1. KTlO2 (space group R-3m), N substituting for O (NO), under the most favorable growth conditions for the defect: r2SCAN with HSE06 band edges formation energy in the +3 charge state with the Fermi level at the valence band maximum 0.92 eV, formation energy in the +2 charge state with the Fermi level at the valence band maximum 1.98 eV, formation energy in the 0 charge state with the Fermi level at the valence band maximum 4.23 eV, formation energy in the -1 charge state with the Fermi level at the valence band maximum 5.75 eV
2. BaAu2P4 (space group Fddd), Se substituting for P (SeP), under the most favorable growth conditions for the defect: r2SCAN with HSE06 band edges (remark: further charges may be stable) formation energy in the +1 charge state with the Fermi level at the valence band maximum 1.70 eV, formation energy in the -1 charge state with the Fermi level at the valence band maximum 3.80 eV
3. CdGeN2 (space group I-42d), interstitial H, in the growth that favours it most: r2SCAN with HSE06 band edges formation energy in the +1 charge state with the Fermi level at the valence band maximum -0.63 eV, formation energy in the 0 charge state with the Fermi level at the valence band maximum 1.38 eV
4. Rb2SrThS4 (space group P2/m), Ba substituting for Rb (BaRb), Wyckoff site 1e at 0.5, 0.5, 0, growth conditions giving the lowest defect formation energy: r2SCAN+rVV10 with HSE06 band edges (remark: further charges may be stable) formation energy in the +1 charge state with the Fermi level at the valence band maximum -2.64 eV, formation energy in the 0 charge state with the Fermi level at the valence band maximum 0.26 eV